Crystal  Symmetry  System  Method  Remark  Result
a-Al2O3  -  reaction Al-O + CH3OH → Al-OCH3 + H-O of one molecule with one Al-O bond, attack at the Al of one AlO5 unit, on a typical 1.91 Å bond whose leaving O is shared by 4 Al at 91°, 92° and 156° to it  PBE0-D3(BJ) on r2SCAN+rVV10 geometries  the same calculation in r2SCAN+rVV10 missed its lab check on reaction energies; a learned potential made the glass; other bonds change too; the search is unsure in glasses with a metal; the attacked bond doesn't fully break; includes a lasting rearrangement of the glass  reaction energy (from the free gas and the empty glass, negative if favourable) 3.25 eV
gas-phase dissociative ionization e⁻ + GeMe(NH2) → Ge(NH2) + CH3⁺ + 2 e⁻  -  -  PBE0-D3(BJ)//ωB97X-D3(BJ)  not checked against measurements  thermochemical threshold energy at 0 K 12.67 eV
Si  -  aluminum-sodium pair (Al_Si–Na_i), minimum-energy configuration at every charge state  HSE06  -  change in formation energy at a hydrostatic volume change of -1.5% (charge 0) 174 meV; change in formation energy at a hydrostatic volume change of +1.5% (charge 0) -170 meV; change in formation energy at -2% biaxial strain in the (001) plane in the most favourable orientation (charge 0) 298 meV; change in formation energy at +2% biaxial strain in the (001) plane in the most favourable orientation (charge 0) -280 meV; change in formation energy at -1% strain under uniaxial stress along [110] in the most favourable orientation (charge 0) 64 meV; change in formation energy at +1% strain under uniaxial stress along [110] in the most favourable orientation (charge 0) -71 meV
amorphous Ta2O5 with 4.7 OH per 100 Å² of surface  -  RuO4 adsorbed, 1.27 nm² supercell  transition-state theory on rev-vdW-DF2//r2SCAN+rVV10  not checked against measurements; one patch of a glass that a learned potential made; the slab has a lower form  Arrhenius activation energy of molecular desorption (250 °C) 0.41 eV; log10 of the rate constant of molecular desorption in s⁻¹ (150 °C) 10.7; log10 of the rate constant of molecular desorption in s⁻¹ (250 °C) 11.7; log10 of the rate constant of molecular desorption in s⁻¹ (350 °C) 12.3; log10 of the rate constant of molecular desorption in s⁻¹ (450 °C) 12.8
amorphous mixed oxide of indium, gallium and zinc in the atomic proportions 10:1:1  -  O atom (of those within 4 Å) whose 1s level changes most at an O vacancy (charge +2)  LAK with a full core hole on r2SCAN geometries  such values missed their lab check; a learned potential made the glass; some sites aren't minima in HSE06; some sites include a lasting rearrangement of the glass  centroid of the O K-edge absorption (over 528 to 548 eV, with 1 eV broadening, calibrated to ZnO's measured peak, mean over 16 sites) 538.17 eV; centroid of the O K-edge absorption (over 528 to 548 eV, with 1 eV broadening, calibrated to ZnO's measured peak, lowest of 16 sites) 537.71 eV; centroid of the O K-edge absorption (over 528 to 548 eV, with 1 eV broadening, calibrated to ZnO's measured peak, highest of 16 sites) 538.49 eV; scatter (1σ) of the centroid of the O K-edge absorption (over 16 sites) 0.25 eV; centroid of the O K-edge absorption (over 528 to 548 eV, with 1 eV broadening, calibrated to ZnO's measured peak, mean over the 3 sites where it's bonded to 3 In and 1 Zn) 537.84 eV; centroid of the O K-edge absorption (over 528 to 548 eV, with 1 eV broadening, calibrated to ZnO's measured peak, mean over the 6 sites where it's bonded to 4 In) 538.14 eV
Mo(110) (clean surface)  -  inhibitor layer of FC6H4NH2 (bound by FC6H4NH2 → C6H5NF* + ½ H2), 1.54 nm² supercell  RPBE//r2SCAN+rVV10  r2SCAN+rVV10 missed its lab check on layers' densities and losses  reaction energy per added molecule (from 0 to 0.7 per nm²) -0.95 eV; reaction energy per added molecule (from 0.7 to 1.3 per nm²) -0.71 eV; reaction energy per added molecule (from 1.3 to 2 per nm²) -0.56 eV
adsorbed cobalt cluster of 5 atoms on graphene  -  prior to any reaction with the substrate  r2SCAN+rVV10  this method missed its lab check  energy of the heaped or upright form less the flat-lying form -1.43 eV
Ta  Im-3m, cubic  unsupported Ø 1.73 nm nanowire with [111] axial orientation, made, periodic cell containing 37 atoms  PBEsol on rescaled r2SCAN geometries  not checked against measurements  excess energy over the bulk crystal (0 K) 0.703 eV/atom; excess energy per nominal surface area (0 K) 2.73 J/m²
Sn_Mo defect 3.1 Å beneath the Si-terminated surface of tetragonal MoSi2(112)  -  -  RPBE on rescaled rev-vdW-DF2 geometries  the same calculation in rev-vdW-DF2 missed its lab check on pure metals; metastable, as a structure with a displaced host atom lies lower  substitution energy (Sn taken from solid α-Sn, Mo returned to solid Mo) 4.25 eV; segregation energy (from the like site 5.0 Å deep, negative if this site is favored) -0.71 eV
wet-etch step in which aqueous F⁻ breaks the Si-O bond of the SiO2 cluster model Si(OSiH3)3-OH  -  with 3 extra explicit water molecules and 1 M etchant, via an associative route  r2SCAN-D4/SMD//B3LYP-D4  this method missed its lab check  Gibbs energy barrier at 25 °C (largest rise from the reactants or any minimum reached first) 78.9 kJ/mol; log10 of the Eyring rate per bond in s⁻¹ (25 °C, 1 mol/L of etchant) -1.0
a-SiC:H with 42 at.% H (modeled as Si40C44H60)  -  reaction Si-CH3 + H2O → Si-OH + CH4 of one molecule with one Si-CH3 bond, at one 1.89 Å bond picked for a low product, with the attacked Si bonded to 3 C and 1 Si, and the leaving C to 3 H and 1 Si at angles of 107°, 107° and 119° to the bond  PBE0-D3(BJ) on r2SCAN+rVV10 geometries  barely checked against measurements; the glass is a bond-switching model; probably about 0.2 eV too low, to judge by coupled cluster on molecules  transition-state energy (relative to the free gas and the empty glass) 1.96 eV; activation barrier (from the molecule's lowest state beside the bond) 1.49 eV
an isolated pair of neutral Be and Ni atoms  -  lowest electronic state found, spin-unrestricted  scalar-relativistic CCSD(T)  unlike r2SCAN's  net number of unpaired spins (0.2 Å apart) 0.00; net number of unpaired spins (0.25 Å apart) 0.00; net number of unpaired spins (0.3 Å apart) 0.00; net number of unpaired spins (0.35 Å apart) 0.00; net number of unpaired spins (0.4 Å apart) 0.00; net number of unpaired spins (0.45 Å apart) 0.00
the reaction SiH2OC(CH3)(CHC(CH3)(O))* → SiHOC(CH3)(CHC(CH3)(O))* + H* on Co/Si-terminated CoSi(100)  -  -  rev-vdW-DF2  this method missed its lab check; the top lies below the separated reactants or products  activation barrier from the adsorbed reactant 0.28 eV
amorphous InGaZnO4  -  Ga atom (bonded to 5 O; to 4 O without the defect; 2.45 Å from the defect) at interstitial H (charge -1; as a hydroxyl; nearest metals Ga at 2.4 Å, Ga at 2.6 Å, Zn at 2.9 Å, In at 2.9 Å and Zn at 3.0 Å)  HSE06 on r2SCAN geometries  such values missed their lab check; a learned potential made the glass; it may ionize in a larger cell; metals trap two of the electrons, and in HSE06 such forms are almost never as stable as charge +1; includes a lasting rearrangement of the glass  quadrupole coupling C_Q of ⁷¹Ga -20.9 MHz
bond scission of adsorbed CH3C(CH3)C(CH3)CH3 that gives CH3C(CH2)C(CH3)CH3* and H* on ruthenium (0001)  -  -  RPBE//rev-vdW-DF2  -  energy of the transition state relative to the gas-phase reactant 1.02 eV
the gas-phase reaction W(OEt)5 → W(OH)(OEt)4 + C2H4  -  -  ωB97M(2)//ωB97M-V  not checked against measurements  activation enthalpy at 298 K (one step) 232.2 kJ/mol
monoclinic HfO2  P21/c  F on O's site next to Sn on Hf's site, charge +1, on the O site with 3 Hf at 2.04 to 2.14 Å, atom: Sn with 6 O at 2.03 to 2.26 Å and 1 F at 2.35 Å, part of the defect  PBEsol ΔSCF on r2SCAN geometries  such values missed their lab check, which had only other elements  core-level Sn 3d binding-energy shift (relative to Sn on Hf's site at charge 0) 0.47 eV
the gas-phase dissociative ionization e⁻ + AlH(tBu) → AlH⁺ + tBu + 2 e⁻  -  -  CCSD(T)//ωB97X-D3(BJ)  not checked against measurements  thermochemical threshold energy at 0 K 9.70 eV
a-SiO2 with a free-OH surface coverage of 1.4 groups/nm²  -  etch step (*O)3Si(OH) + HF(g) → (*O)2SiF(OH) + *OH (HF breaking the Si-O back bond, with a neighbouring group of the surface as the proton's relay), initial coordination shell of the reacting Si: 4 O at 1.62, 1.64, 1.64 and 1.66 Å, scissile bond 1.64 Å, supercell area 1.45 nm²  r2SCAN+rVV10  one patch of a glass that a learned potential made; one site of one small amorphous model; other bonds change too; the product has a lower form; the surface is metastable, as it has a lower form; charges from the smooth valence density  total Bader charge of the atoms that came from the gas (with the products adsorbed) -0.20 e
a 3-layer stack of MoSe2 in AbA CaC AbA stacking  -  sites lettered from the bottom, anions in capitals  rev-vdW-DF2  not checked against measurements  valence band maximum relative to the vacuum above -5.300 eV; conduction band minimum relative to the vacuum above -4.282 eV
Pt  Fm-3m, cubic  Sc solute atom at an Pt lattice site, coherent TB on (111),  r2SCAN  this method missed its lab check  change in the fault energy per 1% of sites (estimated for a dilute random solution) -5.0 mJ/m²
WC  P-6m2, hexagonal  free-standing (11-20) slab, 0.44 nm thick,, 3 monolayers  PBEsol on rescaled r2SCAN geometries  this method missed its lab check on elements' work functions  work function 4.63 eV
gaseous PtS  -  name: platinum monosulfide  binary-encounter-Bethe (BEB) theory on Hartree-Fock orbitals with an ωB97M-V threshold  not checked against measurements; Hartree-Fock's electronic state may differ from DFT's  total electron-impact ionization cross section at 70 eV 9.95 Å²; total electron-impact ionization cross section at 100 eV 9.57 Å²; total electron-impact ionization cross section at 200 eV 7.56 Å²; total electron-impact ionization cross section at 500 eV 4.45 Å²; total electron-impact ionization cross section at 1000 eV 2.70 Å²
dissociative electron capture by gaseous C2H3Cl to give CHClCH + H⁻  -  parent molecule: chloroethylene  r2SCAN-D4//ωB97X-D3(BJ)  not checked against measurements  thermochemical threshold energy at 0 K 3.87 eV
reaction Al(N(CH3)2)2(CH3)* → Al(N(CH3)2)(CH3)* + N(CH3)2* on Al-terminated γ-TiAl(110)  -  -  optB88-vdW//rev-vdW-DF2  the same calculation in rev-vdW-DF2 missed its lab check  activation barrier from the adsorbed reactant 0.79 eV; energy of the transition state relative to the gas-phase reactant -1.91 eV
Mg3Pt  P63/mmc, hexagonal  structure optimized with r2SCAN  r2SCAN  -  mean Fermi velocity 8.05 ×10⁵ m/s
tin-doped HfO2, monoclinic P21/c polymorph, 3.12% cation-site doping  -  fully relaxed, single Hf31SnO64 SQS  HSE06  not checked against measurements  mean optical permittivity 4.26
wurtzite-type AlN  -  (0001) epitaxial film, in-plane biaxial strain -1%  r2SCAN  the same calculation in r2SCAN+rVV10 missed its lab check  electromechanical coupling kt² 4.8 %
aqueous cleavage of the Si-Si bond of Si(OSiH3)2(SiH3)-SiH3 (a cluster model of silicon under its native oxide) by HF  -  with 3 extra explicit water molecules and 1 M etchant, via an associative route  PBE0-D3(BJ)/SMD//B3LYP-D4  this method missed its lab check  Gibbs energy of the reactant complex relative to the separated reactants (25 °C) 34.5 kJ/mol; Gibbs energy of the first transition state relative to the separated reactants (Si-F forms and 2 H transfers, 25 °C) 53.7 kJ/mol; Gibbs energy of the intermediate relative to the separated reactants (adduct, 25 °C) 52.3 kJ/mol; Gibbs energy of the second transition state relative to the separated reactants (Si-Si breaks and 2 H transfers, 25 °C) 83.8 kJ/mol; Gibbs energy of the product complex relative to the separated reactants (25 °C) -75.5 kJ/mol
surface-bound CH2CH on silicon-terminated NbSi2(10-12)  -  -  r2SCAN+rVV10//rev-vdW-DF2  the same calculation in rev-vdW-DF2 missed its lab check  formation energy (against CH4(g) and H2(g)) 1.55 eV
Ti2AlC  P63/mmc, hexagonal  vacancy-mediated copper diffusion, substituting for Al, as a complex with a vacant Al site  PBEsol on r2SCAN geometries  the same calculation in r2SCAN missed its lab check; diffusion in real samples may be far faster  activation energy of diffusion with equilibrium vacancies (against bulk Al) 3.80 eV
EtOH adsorbed on Ge(100)-(2×1), with one OH and one H on each dimer, and every OH on the same side of the row  -  molecular adsorption, coverage 0.78 nm⁻²  r2SCAN+rVV10  -  net Bader charge on the adsorbate 0.00 e; vacuum level shift on adsorption 0.09 eV